crystal & space group & case & method & remark & defect formation enthalpy ΔHf [eV] \\
\hline
C6Nb2Si3W & P3m1 & neutral Nb-on-W antisite defect, 48-atom cell, from the pure elements & DFT-HSE06 & doubtful: it includes the strain energy of another functional's geometry & -1.4 \\
Sn6GeSi3 & R3m & neutral Sn vacancy (site 1 of 6), 30-atom cell, from the pure elements & DFT-r2SCAN & doubtful: a label or description may not fit the structure that was computed & 2.8 \\
Nb2Pd5Ru & Pbam & neutral O interstitial defect, 32-atom cell, from the pure elements & DFT-PBEsol & - & -0.6 \\
GaAlP2 & P21/m & neutral P vacancy (next to 1 Al, 2 Ga and 1 P), 32-atom cell, from the pure elements & DFT (LDA) & doubtful: it includes the strain energy of another functional's geometry & 2.6 \\
BaGa2IrPt & P4/nmm & neutral Pt-on-Ir antisite defect, 30-atom cell, from the pure elements & DFT-HSE06 & doubtful: it includes the strain energy of another functional's geometry & -0.9 \\
Pb4S3Se & Cmmm & neutral Se vacancy, 32-atom cell, from the pure elements & DFT-PBEsol & - & 2.1 \\
Ca2MgZn3 & P6_3/mmc & neutral Mg vacancy, 36-atom cell, from the pure elements & DFT-r2SCAN & - & 1.3 \\
C3OTi4 & R-3m & neutral Ti vacancy (next to 6 C), 32-atom cell, from the pure elements & DFT-PBEsol & - & 7.5 \\
MgPdPtTi & F-43m & neutral Pt-on-Mg antisite defect, 32-atom cell, from the pure elements & DFT-PBEsol & - & 0.3 \\
Ge2N8SiSn3 & R3m & neutral N vacancy (site 3 of 4), 56-atom cell, from the pure elements & DFT (LDA) & doubtful: it includes the strain energy of another functional's geometry & 2.6 \\
AlPt9Ta2 & P4/mmm & neutral Ta vacancy, 24-atom cell, from the pure elements & WC & doubtful: it includes the strain energy of another functional's geometry & 2.3 \\
Ga2NiPtSr & P4/nmm & neutral Ni-on-Ga antisite defect (4-fold site), 30-atom cell, from the pure elements & r²SCAN+rVV10 & - & 1.4 \\
Sc4GeC2Bi & P-6m2 & neutral Ge vacancy, 32-atom cell, from the pure elements & PET-OMAD-S (machine-learned potential) & - & 1.6 \\
CaZn4Si3 & P4/mmm & neutral Zn-on-Si antisite (5-fold site), 32-atom cell, from the pure elements & MACE-MPA-0 (machine-learned potential) & - & -0.1 \\
MoN2Zn & P6_3mc & neutral Mo vacancy, 32-atom cell, from the pure elements & r²SCAN-L & doubtful: it includes the strain energy of another functional's geometry & 6.6 \\
B3InN4 & P3m1 & neutral N vacancy (site 1 of 4), 32-atom cell, from the pure elements & DFT-r2SCAN & - & -1.8 \\
C5GeSi4Sn2 & P2 & neutral C-on-Ge antisite defect, 48-atom cell, from the pure elements & DFT-HSE06 & doubtful: it includes the strain energy of another functional's geometry & -1.8 \\
Cd7HgS6Te2 & P3m1 & neutral Cd vacancy (site 4 of 7), 48-atom cell, from the pure elements & r²SCAN+D3(BJ)-ATM & - & 2.0 \\
Cd3Hg4ZnS8 & Pm & neutral S vacancy (site 3 of 8), 32-atom cell, from the pure elements & DFT-r2SCAN & - & 1.7 \\
ErIr2Si2 & I4/mmm & neutral Er vacancy, 25-atom cell, from the pure elements & DFT-PBEsol & doubtful & 4.2 \\
orthorhombic CKNS & - & neutral S vacancy, 32-atom cell, from the pure elements & DFT-PBEsol & - & 1.4 \\
O8ScSi2Ta & I-4 & neutral O interstitial, 24-atom cell, from the pure elements & MACE-MPA-0 (machine-learned potential) & - & 2.8 \\
AgCa2Pd3 & R-3m & neutral Ag-on-Pd antisite defect, 24-atom cell, from the pure elements & vdW-DF3-opt2 & doubtful: it includes the strain energy of another functional's geometry & 0.5 \\
C6HfTa5 & P4/mmm & neutral Hf-on-Ta antisite defect (site 2 of 3), 48-atom cell, from the pure elements & BEEF-vdW & doubtful: it includes the strain energy of another functional's geometry & -0.9 \\